DFT results

With PBE, we obtain for ordered Zr₀.₅Ti₀.₅O₂ [#65] (+1% (001) biaxial strain) (remark: doubtful) an electron effective mass m* of 0.94 m_e.
With PBE, we obtain for Al₄GaIn₂P₇ [#44] (biaxially strained by +1% in the (001) plane, cell otherwise fixed) an electron effective mass m* of 0.40 m_e.
With r2SCAN, we obtain for F₂O₅Pb₃Tl₂ [#139] (fixed Pb₃In₂O₅F₂ cell) an electron effective mass m* of 0.48 m_e.
Calculations on IO₂PTh₂ [#99] with PBEsol yield an electron effective mass m* of 0.31 m_e.
Calculations on AlNO₄ [#152] (sheared by +4.5% between the [0001] and [11̄00] axes) with r2SCAN yield an electron effective mass m* of 0.58 m_e.
With PBE, we obtain for Ba₄O₁₀PtTi₂ [#64] (remark: doubtful) an electron effective mass m* of 1.54 m_e.
With r2SCAN, we obtain for HfLaNaO₆Zr [#216] an electron effective mass m* of 2.85 m_e.
Calculations on KLaSTe [R3m] with PBE yield an electron effective mass m* of 0.71 m_e.
With mBJ, we obtain for cesium dihydrogen arsenate [#11] an electron effective mass m* of 0.84 m_e.
Calculations on GeSiN2O [P21] with r2SCAN yield an electron effective mass m* of 0.42 m_e.
Calculations on Cu2ScGaO4 [P-3m1] with PBE+U yield an electron effective mass m* of 0.41 m_e.
Calculations on LiAgP2S6 [C2] (-1.5% biaxial strain in the (010) plane, other dimensions held) with PBEsol yield an electron effective mass m* of 1.45 m_e.
With PBEsol, we obtain for gamma-NOTa (+0.8% [001] uniaxial strain) an electron effective mass m* of 1.12 m_e.
With PBEsol, we obtain for Y3LuO6 [R3] an electron effective mass m* of 0.45 m_e.
Calculations on ordered GeS₀.₂₅Se₀.₇₅ [#6] (-1% [001] uniaxial strain) with GLLB-SC yield an electron effective mass m* of 0.25 m_e.
With r2SCAN, we obtain for O₈SiSn₂W [#160] (at 2 GPa) an electron effective mass m* of 0.73 m_e.
Calculations on CuMnO₂ [#2] (at 4.5 GPa) with PBE yield an electron effective mass m* of 0.87 m_e.
With PBEsol, we obtain for ordered In₀.₅Al₀.₅N [#156] (-0.5% (0001) biaxial strain) an electron effective mass m* of 0.14 m_e.
Calculations on wurtzite beryllium sulfide with PBEsol yield an electron effective mass m* of 0.41 m_e.
With PBEsol, we obtain for barium ditelluride [#140] (+2% (001) biaxial strain) an electron effective mass m* of 0.34 m_e.
Calculations on Mg4CdZnO6 [P-3m1] (+2% uniaxial strain along [11-20], other dimensions held) with PBEsol yield an electron effective mass m* of 0.34 m_e.
Calculations on AlTaO4 [P-4m2] (at 4.5 GPa) with PBE (remark: doubtful) yield an electron effective mass m* of 0.82 m_e.
Calculations on GeHf2O6 [C222] (-1% biaxial strain in the (100) plane) with PBE yield an electron effective mass m* of 0.65 m_e.
Calculations on C₂GePb [#187] with r2SCAN+rVV10 yield an electron effective mass m* of 0.13 m_e.
Calculations on CdPbSeTe [#160] with r2SCAN yield an electron effective mass m* of 0.18 m_e.
Calculations on Pb3Se2Te [C2/m] (+2% biaxial strain in the (001) plane, other dimensions held) with LDA (remark: doubtful: the gap is so narrow that the bands may be inverted) yield an electron effective mass m* of 0.12 m_e.
With BLYP, we obtain for BeCdSeS [Pmm2] an electron effective mass m* of 0.18 m_e.
Calculations on Cd₂HgMg₂Se₅ [#156] with RPBE yield an electron effective mass m* of 0.10 m_e.
With r2SCAN+rVV10, we obtain for lithium metathiogermanate [#9] an electron effective mass m* of 1.12 m_e.
Calculations on a sheet of Bi5SbSeTe8 (-1% biaxial strain in its plane) with revPBE+D3(BJ) yield an electron effective mass m* of 0.10 m_e.
With r2SCAN+D3(BJ), we obtain for lithium metaphosphate [#160] an electron effective mass m* of 0.68 m_e.
With LDA, we obtain for ordered W₀.₅Mo₀.₅S₂ [#187] (sheared by +3.6% between the [11̄00] and [0001] axes) (remark: doubtful) an electron effective mass m* of 0.52 m_e.